DFT results

| Crystal | System | Functional | Remark | ¹⁷O quadrupolar coupling constant C_Q [MHz] |
|---|---|---|---|---|
| amorphous InGaZnO4 of low density (5.53 g/cm³) | O atom (bonded to 1 In and 2 Ga; to 1 In and 3 Ga without the defect; 3.32 Å from the defect) at an O vacancy (charge +2; the missing O was bonded to 2 Ga and 1 Zn; nearest metals Ga at 1.8 Å, Zn at 2.0 Å, Ga at 2.1 Å, Ga at 3.3 Å and Ga at 3.7 Å) | HSE06 on r2SCAN geometries | such values missed their lab check; a learned potential made the glass | 5.75 |